gaseous Co(OMe), name: methoxocobalt / ωB97M-V//ωB97X-D3(BJ) / Co 4s share of the extra electron's orbital in the relaxed anion 70 % / O 2p share of the extra electron's orbital in the relaxed anion 7 % / share of the extra electron's orbital in the relaxed anion that lies outside the free atoms' occupied shells 18 % / root-mean-square radius of the extra electron's orbital in the relaxed anion 2.1 Å